## Ag3SnBr2F6 (space group C2/m)
r²SCAN results
Bader partial charge averaged over Ag sites: 0.78 e
Bader partial charge averaged over Sn sites: 2.82 e
Bader partial charge averaged over Br sites: -0.32 e
Bader partial charge averaged over F sites: -0.75 e

## CsCuAsO4 (space group C2/m)
r2SCAN+U results
ΔH$_f$: -1.53 eV/atom

## Gd$_3$ONSe$_2$ (space group C2/m)
r²SCAN results
m$_h$* along b: 0.94 m_0
valence-band hole effective mass at an angle of 10° to a: 1.9 m_0
hole mass 10° off the ab-plane normal: 3.9 m_0

## BaSr$_2$AlO$_4$F (space group I4/mcm)
r²SCAN results
Bader partial charge averaged over Ba sites: 1.58 e
Bader partial charge averaged over Sr sites: 1.60 e
Bader partial charge averaged over Al sites: 2.52 e
Bader partial charge averaged over O sites: -1.61 e
Bader partial charge averaged over F sites: -0.86 e

## BaGaCr2O8 (space group P-3)
r2SCAN+U results
saturation magnetic polarisation J$_s$: 0.069 T
spin polarization ratio at the Fermi level: 100 %

## Nb2Cr (space group I4/mmm)
r²SCAN results
interband imaginary permittivity ε″ at 3 eV: 24
interband imaginary permittivity ε″ at 5 eV: 16

## Cs$_2$Pd$_2$ThTe$_4$ (space group C2/m)
r2SCAN+rVV10 results
ε′(633 nm): 9.4
imaginary part of the dielectric function at 633 nm: 3.3

## Sr$_2$YSe$_3$ (space group P-3m1)
r2SCAN+rVV10 results
ΔH$_f$: -2.25 eV/atom

## Ni2(m-dobdc) (C$_8$H$_2$Ni$_2$O$_6$)
r2SCAN+rVV10 results
modulus of elasticity in shear: 7.4 GPa
E: 19.7 GPa
Poisson's ratio (μ): 0.33
theoretical density: 1.21 g/cm^3
bulk modulus of elasticity: 19.1 GPa
universal elastic anisotropy index: 17

## Rb$_2$NaScBr$_6$ (space group Fm-3m)
r2SCAN+rVV10 results
volume per atom: 32.2 Å^3/atom

## TaNbMo$_3$ (space group C2/m)
r²SCAN results
unscreened free-electron (Drude) plasma energy: 6.66 eV
minimum unscreened ħω_p over polarizations: 6.18 eV
lowest plasmon energy: 10.99 eV
−Re(ε)/Im(ε) at a wavelength of 633 nm: 0.14
solar absorptivity of the opaque material: 32 %
light transmittance τ$_v$ of a 10 nm layer: 15 %

## Na$_3$Np$_3$SnS$_8$ (space group R-3m)
r²SCAN results
net magnetic moment μ: 0.77 Bohr magnetons per atom

## NpPu2As2N2 (space group C2/m)
r²SCAN results
magnetic moment at the Np site: 1.69 μB
magnetic moment at the Pu site: 4.18 μB
magnetic moment at the As site: -0.19 μB
magnetic moment at the N site: -0.18 μB

## HfIrGa (space group P-62m)
r²SCAN results
N(E$_F$) including spin-orbit coupling: 0.24 per eV per atom

## C$_7$H$_7$Cl$_2$N (space group P2$_1$/c)
r2SCAN + SOC results
spin-orbit-induced spin splitting in the valence band: 0.00 meV
valence-band spin-splitting coefficient α: 0.00 eV Å
SOC-induced conduction-band spin splitting: 0.00 meV
spin-splitting parameter α of the conduction band: 0.00 eV Å

## Li$_3$Ni$_2$(CO$_3$)$_4$ (space group P1)
r2SCAN+U results
separation of the two highest valence bands in the VBM spin channel: 0.69 eV

## Ca$_3$Ga$_3$Ge$_2$ (space group Cmcm)
r²SCAN results
intensity reflection coefficient at 450 nm: 51 %
intensity reflection coefficient at 550 nm: 51 %
intensity reflection coefficient at 633 nm: 46 %
intensity reflection coefficient at 650 nm: 46 %

## In2Ge3Br8 (space group C2/m)
r2SCAN+rVV10 results
In 5s orbital occupancy per atom: 1.9
band center ε_5s − E$_{VBM}$ of occupied In states: -2.79 eV
In 5p orbital occupancy per atom: 0.8
Ge 4s orbital occupancy per atom: 2.0
band center ε_4s − E$_{VBM}$ of occupied Ge states: -6.79 eV
Ge 4p orbital occupancy per atom: 1.6

## CoCl$_2$·4H$_2$O (space group P2$_1$/c)
r2SCAN+U+rVV10 results
net magnetic moment μ: 0.00 Bohr magnetons per atom

## MnPaTiO$_6$ (space group C2/c)
r2SCAN+U results
absolute local spin moment on Mn including SOC: 3.41 μB
total spin magnetic moment with spin-orbit coupling: 4.00 μB per formula unit

## K$_2$Mg$_2$Se$_2$S (space group C2/m)
r2SCAN+rVV10 results
electron effective mass m$_e$* at 27° from the (001) normal: 0.32 m_0
effective electron mass m*$_e$ (⊥ to that direction): 0.28 m_0

## SrCuBe2F8 (space group C2/m)
r²SCAN results
nearest-neighbour Be–F distance: 1.54 Å
nearest-neighbour Cu–F distance: 1.85 Å
nearest-neighbour Sr–F distance: 2.48 Å

## SnS (tin(II) sulfide) (space group P6$_3$mc)
r2SCAN+rVV10 results
N(E$_F$) including spin-orbit coupling: 0.02 per eV per atom

## La$_2$MgIr$_3$P$_4$ (space group P-4m2)
r²SCAN results
calculated band gap: 0.00 eV